Q: What does r2SCAN give for LaMg2VN4 [Pmn21]?
A: The largest linear electro-optic coefficient is 5.03 pm/V, the largest product of the cubed refractive index and the Pockels coefficient is 72.0 pm/V and the largest n³r divided by the dielectric constant along the field is 4.32 pm/V.

Q: What does r2SCAN and HSE06 give for F6 Ir1 Li1 [R$\bar{3}$, #148]?
A: The electronic part of the relative permittivity (ε$_{el}$) is 2.50, the ionic dielectric constant is 2.89, the refractive index is 1.58, the optical birefringence is 0.002, the optical reflectivity at photon energies below E$_g$ is 0.051 and the clamped-ion polarisability is 7.82 Å³ per formula unit.

Task: estimate the r2SCAN+U result for Nd2NiMnO6 [P21/c] (at 300 K).
Answer: κ$_{ph}$ ∥ a 6.4 W/(m K), lattice thermal conductivity along the b axis 5.0 W/(m K) and c-axis lattice thermal conductivity 6.5 W/(m K)

Task: estimate the r2SCAN result for CGSe (CuGaSe$_2$) [P3m1, #156] (remark: may be too low, without LO-TO splitting).
Answer: phonon cut-off frequency ν$_{max}$ 285 cm⁻¹

Task: estimate the r2SCAN with spin–orbit coupling result for n-type conduction in Ruddlesden–Popper Sr$_4$Ti$_3$O$_{10}$.
Answer: thermopower at 300 K for a doping level of 1e+18 cm⁻³ -532 μV/K, thermopower at 300 K for a doping level of 1e+19 cm⁻³ -334 μV/K, thermopower at 300 K for a doping level of 1e+20 cm⁻³ -141 μV/K and thermopower at 300 K for a doping level of 1e+21 cm⁻³ -29 μV/K

Task: estimate the r2SCAN+rVV10 result for Cs1 Mn1 Se3 Sm1 [Cmcm, #63].
Answer: Cs-projected mean phonon frequency 56 cm⁻¹, Sm-projected mean phonon frequency 105 cm⁻¹, Mn-projected mean phonon frequency 170 cm⁻¹ and Se-projected mean phonon frequency 133 cm⁻¹

Q: What does r2SCAN give for dialuminum triselenide (Al$_2$Se$_3$) [Cc, #9] (evaluated at temperature T = 600 K)?
A: The median mean free path (MFP) of heat-conducting phonons is 40 nm, the median velocity of the phonons responsible for heat conduction is 2.1 km s⁻¹ and the κ-weighted median phonon relaxation time is 18 ps.

Task: estimate the r2SCAN result for B2 ScZn [Pm$\bar{3}$m, #221].
Answer: vibrational Helmholtz energy A$_{vib}$ at 50 K 28 meV per atom, vibrational Helmholtz energy A$_{vib}$ at 100 K 24 meV per atom, vibrational Helmholtz energy A$_{vib}$ at 200 K 4 meV per atom, vibrational Helmholtz energy A$_{vib}$ at 298 K -27 meV per atom, vibrational Helmholtz energy A$_{vib}$ at 600 K -167 meV per atom and vibrational Helmholtz energy A$_{vib}$ at 1000 K -411 meV per atom

Task: estimate the r2SCAN result for Au2 La1 O16 S4 [C2/m, #12].
Answer: nearest-neighbour bond length d(S–O) 1.45 Å, nearest-neighbour bond length d(Au–O) 2.00 Å and nearest-neighbour bond length d(La–O) 2.50 Å

Q: What does r2SCAN give for Bi1 Nb3 O24 P6 [R3, #146]?
A: The frequency of the highest polar LO mode is 1252 cm⁻¹.

Q: What does r2SCAN with spin–orbit coupling give for n-type conduction in B2 Rh5 Sc2 Si1 [P4/mbm, #127] (remark: The undoped crystal's own electrons and holes change the coefficient by 10 μV/K or more up to 10²¹ per cm³ at 300 K, up to 10²¹ at 600 K and up to 10²¹ at 900 K, and the second set's often at heavier doping and lower temperature too. Those values hang on the overlap, and on giving electrons and holes the same relaxation time. r2SCAN can close a real gap. HSE06 gives these bands no gap)?
A: The thermopower at 300 K for a doping level of 1e+18 cm⁻³ is -11 μV/K, the thermopower at 300 K for a doping level of 1e+19 cm⁻³ is -11 μV/K, the thermopower at 300 K for a doping level of 1e+20 cm⁻³ is -10 μV/K and the thermopower at 300 K for a doping level of 1e+21 cm⁻³ is -7 μV/K.

Q: What does r2SCAN give for molybdic anhydride (MoO$_3$) [Pna2$_1$, #33] (evaluated at temperature T = 600 K)?
A: The κ$_{ph}$ ∥ a is 2.4 W/(m K), the lattice thermal conductivity along the b axis is 2.0 W/(m K) and the c-axis lattice thermal conductivity is 4.5 W/(m K).

Q: What does r2SCAN give for Ba2 O6 Sr1 Te1 [R$\bar{3}$, #148]?
A: The mean α$_L$ (100 K) is 6.2 ppm/K, the mean α$_L$ (200 K) is 8.4 ppm/K, the mean α$_L$ (300 K) is 9.5 ppm/K, the mean α$_L$ (400 K) is 10.1 ppm/K and the mean α$_L$ (500 K) is 10.5 ppm/K.

Q: What does HSE06 give for hole transport in B1 Pr1 Pt3 [P4mm, #99]?
A: The thermopower at 300 K for a doping level of 1e+18 cm⁻³ is 0 μV/K, the thermopower at 300 K for a doping level of 1e+19 cm⁻³ is 0 μV/K, the thermopower at 300 K for a doping level of 1e+20 cm⁻³ is 0 μV/K and the thermopower at 300 K for a doping level of 1e+21 cm⁻³ is 3 μV/K.

Task: estimate the r2SCAN with spin–orbit coupling result for B4 La5 N9 [Pbcm, #57].
Answer: undoped electrical conductivity over relaxation time at 900 K 0.00044 ×10¹⁸ per Ω m s

Task: estimate the r2SCAN+U result for B4 Ba1 Mo3 O12 [C2, #5].
Answer: c$_V$(298 K) 0.483 J g⁻¹ K⁻¹

Q: What does r2SCAN+rVV10 give for AgF2 [Pbcn] (at 300 K)?
A: The frequency below which phonons contribute 50% of κ$_L$ is 41 cm⁻¹ and the frequency below which phonons contribute 90% of κ$_L$ is 143 cm⁻¹.

Q: What does r2SCAN+U give for B4 Mn3 O12 Y1 [R3, #146]?
A: The Y-projected mean phonon frequency is 172 cm⁻¹, the Mn-projected mean phonon frequency is 278 cm⁻¹, the B-projected mean phonon frequency is 887 cm⁻¹ and the O-projected mean phonon frequency is 501 cm⁻¹.

Task: estimate the r2SCAN+U result for Co1 Nd2 O6 Pt1 [P2$_1$/c, #14].
Answer: Nd RMS displacement per axis at 298 K 0.071 Å, Co RMS displacement per axis at 298 K 0.070 Å, Pt RMS displacement per axis at 298 K 0.056 Å and O RMS displacement per axis at 298 K 0.082 Å

Task: estimate the r2SCAN result for Cr2 S8 Tl1 V3 [Cm, #8].
Answer: ΔE$_f$ -1.1 eV/atom

Q: What does r2SCAN with spin–orbit coupling give for electrons in BiGa2S4 [P4/nnc]?
A: The (PF/τ)_max (300 K) is 6.2 ×10¹⁰ W/(m K² s), the (PF/τ)_max (600 K) is 6.0 ×10¹⁰ W/(m K² s) and the (PF/τ)_max (900 K) is 4.8 ×10¹⁰ W/(m K² s).

Task: estimate the r2SCAN+U result for Al1 Fe1 La2 O6 [R$\bar{3}$, #148] (evaluated at temperature T = 300 K).
Answer: κ$_{ph}$ ∥ a 3.3 W/(m K), lattice thermal conductivity along the b axis 3.3 W/(m K) and c-axis lattice thermal conductivity 4.0 W/(m K)

Task: estimate the r2SCAN with spin–orbit coupling result for n-type conduction in Ag1 As2 In3 S2 [P$\bar{4}$m2, #115] (remark: The undoped crystal's own electrons and holes change the coefficient by 10 μV/K or more up to 10¹⁸ per cm³ at 600 K and up to 10¹⁹ at 900 K, and the second set's often at heavier doping and lower temperature too. Those values hang on the gap, and on giving electrons and holes the same relaxation time. r2SCAN usually makes a gap too narrow. HSE06 gives these bands a gap of 0.66 eV).
Answer: (PF/τ)_max (300 K) 0.74 ×10¹⁰ W/(m K² s), (PF/τ)_max (600 K) 2.2 ×10¹⁰ W/(m K² s) and (PF/τ)_max (900 K) 4.5 ×10¹⁰ W/(m K² s)

Task: estimate the r2SCAN with spin–orbit coupling result for electrons in HfZr3O8 [I-42m].
Answer: thermopower at 300 K for a doping level of 1e+18 cm⁻³ -496 μV/K, thermopower at 300 K for a doping level of 1e+19 cm⁻³ -300 μV/K, thermopower at 300 K for a doping level of 1e+20 cm⁻³ -126 μV/K and thermopower at 300 K for a doping level of 1e+21 cm⁻³ -60 μV/K

Q: What does r2SCAN give for germanium triphosphide (GeP$_3$) [R$\bar{3}$m, #166]?
A: The superconducting energy gap is 0.035 meV, the London penetration length is 54 nm, the coherence length ξ is 3500 nm, the electronic specific heat coefficient γ including electron-phonon enhancement is 2.6 mJ/(K² mol of formula units), the total DOS at the Fermi level (both spins) is 0.20 per eV per atom and the free-carrier plasma frequency is 4.3 eV.

Q: What does r2SCAN+U and HSE06 give for chromic arsenate (CrAsO$_4$) [Cmmm, #65]?
A: The strongest infrared line wavenumber is 487 cm⁻¹, the integrated intensity of the strongest infrared absorption band is 1496 km/mol, the combined IR intensity of all vibrational modes is 5192 km/mol and the frequency of the highest polar LO mode is 867 cm⁻¹.

Task: estimate the HSE06 with spin–orbit coupling result for n-type conduction in Cl1 In1 S4 Sb2 [C2/m, #12].
Answer: thermopower at 600 K for a doping level of 1e+18 cm⁻³ -582 μV/K, thermopower at 600 K for a doping level of 1e+19 cm⁻³ -383 μV/K, thermopower at 600 K for a doping level of 1e+20 cm⁻³ -185 μV/K and thermopower at 600 K for a doping level of 1e+21 cm⁻³ -36 μV/K

Q: What does r2SCAN+U give for α-calcium chromite (evaluated at temperature T = 300 K)?
A: The κ$_{ph}$ ∥ a is 23 W/(m K), the lattice thermal conductivity along the b axis is 11 W/(m K) and the c-axis lattice thermal conductivity is 23 W/(m K).

Task: estimate the r2SCAN+rVV10 result for ZnN2H4Te [P21] (remark: without LO-TO splitting).
Answer: highest-frequency Γ mode without LO–TO splitting 3431 cm⁻¹

Q: What does r2SCAN give for HfRh3Zn2 [P-3m1]?
A: The free-carrier plasma frequency is 4.1 eV, the rms Fermi velocity is 0.55 ×10⁶ m/s, the total DOS at the Fermi level (both spins) is 0.30 per eV per atom, the λ$_e$-ph is 0.14, the electron–phonon transport coupling constant λ$_{tr}$ is 0.16 and the phonon energy at which the cumulative transport electron-phonon coupling reaches half its total is 16 meV.

Task: estimate the r2SCAN result for L12 Cu$_3$Au [Pm$\bar{3}$m, #221].
Answer: Cu RMS displacement per axis at 0 K 0.044 Å and Au RMS displacement per axis at 0 K 0.031 Å

Q: What does r2SCAN give for GdTaO4 [P2/c]?
A: The phonon cut-off frequency ν$_{max}$ is 822 cm⁻¹, the frequency of the highest longitudinal optical (LO) mode at the Γ point is 821 cm⁻¹, the average phonon frequency ⟨ω⟩ is 355 cm⁻¹, the T$_D$ derived from the average phonon frequency is 680 K, the width of the largest phonon bandgap is 0 cm⁻¹ and the zero-point energy correction is 66.0 meV per atom.